Computed values

When the recoil ejection of O from the surface of Ru(0001), with a quarter layer of O in hcp hollows (2×2) (kick along the outward normal to the O atom, which has 3 O-Ru bonds to the surface and is outermost, 1.01 nm² cell at 0 K) is calculated with r2SCAN molecular dynamics (remark: not checked against measurements), the outward kinetic energy left to the O once it has escaped (estimated after a recoil of 6.322 eV) is 0.19 eV and the outward kinetic energy left to the O once it has escaped (estimated after a recoil of 8.669 eV) is 2.59 eV.